Calculations on Ge substituting for La (Ge_La) in hexagonal lanthanum sesquioxide (charge 0, spin 1/2, about C3v symmetry, nucleus: La with 7 O at 2.38 to 2.76 Å, 5.22 Å from the atom with the most spin, mean of 3 alike) with hybrid DFT (HSE06) (remark: this charge is never the stable one; the isotropic part lacks core polarization) yield a ¹³⁹La isotropic hyperfine coupling constant of 8.26 MHz and an anisotropic ¹³⁹La hyperfine coupling constant b (A∥ = a + 2b) of 0.17 MHz.

With r²SCAN on HSE06 geometries, we obtain for Cl substituting for O adjacent to La substituting for Zr (Cl_O–La_Zr) in monoclinic zirconium(IV) oxide (#14) (charge -1, spin 1/2, on the O site with 3 Zr at a mean 2.09 Å, about C1 symmetry, nucleus: La with 6 O at 2.24 to 2.47 Å and 1 Cl at 2.78 Å, part of the defect, 3.66 Å from the atom with the most spin) (remark: hardly checked against measurements for such a metal; the isotropic part lacks core polarization) a ¹³⁹La isotropic hyperfine coupling constant of -2.28 MHz and an anisotropic ¹³⁹La hyperfine coupling constant b (A∥ = a + 2b) of 0.74 MHz.